- lutetium platinum silicide LuPt2Si2 (space group P4/nmm, no. 129), (112) facet, PtSi termination above Lu2Pt2Si2: r2SCAN meta-GGA work function Φ 4.37 eV
- L12 ScAl3, (110) facet, ScAl termination above 2 Al: r2SCAN meta-GGA work function Φ 3.64 eV
- Cu2BeGeTe4 (space group I-4), (110) surface, ending in CuBeTe2 over CuGeTe2: r²SCAN+rVV10 work function Φ 5.31 eV
- Mn-Fe-Ga compound MnFeGa (space group Pnma, no. 62), (001) facet, Mn termination above Ga: r2SCAN meta-GGA work function Φ 4.17 eV
- neodymium aluminum germanide Nd2AlGe6 (space group C2/m, no. 12), (11-1) facet, a half-occupied layer of Ge termination above 3 Ge: r2SCAN meta-GGA work function Φ 4.12 eV
- Bi3RhO7 (space group C2221), (110) surface, ending in half a plane of O over 2 O and 2 Bi: r2SCAN meta-GGA work function Φ 5.37 eV
- zirconium nitride Zr5N2 (space group C2/c, no. 15), (20-1) facet, 2 N termination above 2 Zr: r2SCAN meta-GGA work function Φ 4.28 eV
- europium palladium arsenide Eu3Pd4As4 (space group Pmmm, no. 47), (001) facet, a half-occupied layer of Eu termination above As: r2SCAN meta-GGA work function Φ 2.56 eV
- copper gallium vanadium oxide Cu3GaV4O14 (space group P1, no. 1), (01-1) facet, 3 O termination above Cu, O and Ga: r²SCAN+U work function Φ 5.69 eV
- Zr3PdPt2In2Ga (space group Amm2, no. 38), (011) facet, a half-occupied layer of In termination above Pt: r2SCAN meta-GGA work function Φ 4.53 eV
- niobium germanide Nb5Ge (space group Cmmm, no. 65), (110) facet, Nb termination above Nb and Nb: r2SCAN meta-GGA work function Φ 3.97 eV
- Ca-Ir-Al compound Ca2Ir3Al9 (space group Cmcm, no. 63), (001) facet, Ca2Al3 termination above 2 Al: r2SCAN meta-GGA work function Φ 3.39 eV
- Mg3Pd4In (space group I4/mmm), (001) surface, ending in half a plane of MgIn over 2 Pd: r2SCAN meta-GGA work function Φ 3.66 eV
- LiMgPdSn-type CrFeCoGa, (110) facet, CrFeCoGa termination above CrFeCoGa: r2SCAN meta-GGA work function Φ 4.71 eV
- europium aluminum arsenide Eu3Al2As4 (space group C2/c, no. 15), (001) facet, Eu termination above Al: r²SCAN+rVV10 work function Φ 2.36 eV
- Mg-Zr-Zn-In compound MgZrZnIn (space group Pmmm, no. 47), (001) facet, ZrIn termination above MgZn: r2SCAN meta-GGA work function Φ 4.13 eV